Calculated properties

ordered Hg<sub>0.5</sub>Zn<sub>0.5</sub>S (space group P3m1, #156), (11-20)-plane biaxial strain: +2% by PET-OMat-S (machine-learned potential) -> energy relative to the unstrained cell 5.586 meV/atom, mean in-plane stress, positive in tension 1.901 GPa
CdSeMoO6, sheet, -3% biaxial strain in its plane by DFT (r2SCAN) -> energy relative to the unstrained cell 13.16 meV/atom, mean in-plane stress, positive in tension -4.635 N/m
hafnium trisulphide (space group P2<sub>1</sub>/m, #11), +4.5% (001) biaxial strain, out-of-plane dimension fixed by DFT-LDA -> energy relative to the unstrained cell 36.63 meV/atom, mean in-plane stress, positive in tension 6.450 GPa
MgZn<sub>2</sub>O<sub>3</sub> (space group I-4m2, #119), (001)-plane biaxial strain: +2.4% by DFT (PBEsol) -> energy relative to the unstrained cell 3.772 meV/atom, mean in-plane stress, positive in tension 2.076 GPa
ordered Hf<sub>0.5</sub>Zr<sub>0.5</sub>MoN<sub>2</sub> (space group Pmm2, #25), (001)-plane biaxial strain: -1% by SevenNet-0 (machine-learned potential) -> energy relative to the unstrained cell 2.748 meV/atom, mean in-plane stress, positive in tension -3.900 GPa
fluorite-type cobalt disilicide (space group Fm-3m, #225), (001)-plane biaxial strain: -2% by GFN1-xTB (tight binding) -> energy relative to the unstrained cell 4.340 meV/atom, mean in-plane stress, positive in tension -2.722 GPa
Ag2Se (space group Fm-3m), +1.2% biaxial strain in the (001) plane by DFT (PBE) -> energy relative to the unstrained cell 0.058 meV/atom, mean in-plane stress, positive in tension 0.142 GPa
In2Sb2Se3Te3 (space group Imm2), -1% uniaxial strain along [001] by PET-MAD-S 1.6 (machine-learned potential) -> energy relative to the unstrained cell 0.323 meV/atom, uniaxial stress, positive in tension -0.375 GPa